DFT results

We ran HSE06 hybrid DFT on a (11-20)-oriented surface of rhombohedral ZnAl4As4Se (space group R3m, #160) (6.0 Å thick) and found that its γ_surf is 0.8 J/m².
When a (010)-oriented surface of monoclinic strontium dioxide (space group C2/c, #15) (3.8 Å thick) is calculated with HSE06 hybrid DFT, the γ_surf is 0.8 J/m².
We ran DFT-LDA on a (10-10)-oriented surface of hexagonal ordered CaMg1.5Zn0.5 (space group P6_3/mmc, #194) (5.3 Å thick) (remark: doubtful: it includes the strain energy of another functional's geometry) and found that its γ_surf is 0.8 J/m².
When the (100) surface of InRhO3 (space group Pnma) (8.1 Å film) is calculated with HISS (remark: doubtful: it includes the strain energy of another functional's geometry), the γ_surf is 1.9 J/m².
When a (11-20)-oriented surface of rhombohedral La3P2 (space group R-3m, #166) (4.1 Å thick) is calculated with DFT (PBEsol), the γ_surf is 1.0 J/m².
We ran PET-OMat-S (machine-learned potential) on a (001)-oriented surface of orthorhombic SrCuSn2 (space group Cmcm, #63) (4.5 Å thick) and found that its γ_surf is 0.6 J/m².
When a (001)-oriented surface of monoclinic tricalcium dinitride (space group C2/m, #12) (15.1 Å thick) is calculated with r2SCAN meta-GGA, the γ_surf is 1.7 J/m².
We ran DFT (PBEsol) on a (010)-oriented surface of orthorhombic dinickel silicide (space group Pmmn, #59) (3.8 Å thick) and found that its γ_surf is 2.3 J/m².
We ran r2SCAN meta-GGA on the (100) surface of SrCa2Zn2 (space group Cmmm) (6.6 Å film) and found that its γ_surf is 0.6 J/m².
When the (111) surface of Pd2P (space group Fm-3m) (19.6 Å film) is calculated with DFT (PBEsol), the γ_surf is 0.9 J/m².
When a (11-20)-oriented surface of trigonal RbGaPH (space group P3m1, #156) (3.9 Å thick) is calculated with PET-MAD-S 1.6 (machine-learned potential), the γ_surf is 0.4 J/m².
When a (0001)-oriented surface of rhombohedral bismuth sulphide (space group R-3c, #167) (12.4 Å thick) is calculated with DFT (PBEsol), the γ_surf is 0.4 J/m².
We ran r2SCAN+rVV10+SOC on the (101) surface of Ti3Ru2Pt (space group P4/mmm) (5.9 Å film) and found that its γ_surf is 2.9 J/m².
We ran DFT (PBEsol) on a (11-20)-oriented surface of rhombohedral MgTi2C (space group R-3m, #166) (7.7 Å thick) and found that its γ_surf is 2.3 J/m².
When the (10-10) surface of LaPdCd (space group P-62m) (19.8 Å film) is calculated with r2SCAN+D3(BJ)-ATM+SOC, the γ_surf is 1.3 J/m².
We ran EAM (force field) on the (10-10) surface of Fe2Co (space group P-3m1) (3.4 Å film) and found that its γ_surf is 2.0 J/m².